First-principles data

SCAN predicts that Ca<sub>6</sub>TiO<sub>8</sub> (Fm-3m) has a computed smallest direct gap of 3.995 eV.